Simulation summary

Formula	Symmetry	System	Theory	E_f [eV atom⁻¹]
tetragonal LaPd2O4	I41/a	treated as non-magnetic	r2SCAN	-1.76
orthorhombic Li2(OH)I	Pnma	-	HSE06+D3	-1.55
orthorhombic MnPdO4	Fdd2	-	r2SCAN	-1.21
monoclinic Ta2Mo2C3	C2/m	-	r2SCAN	-0.41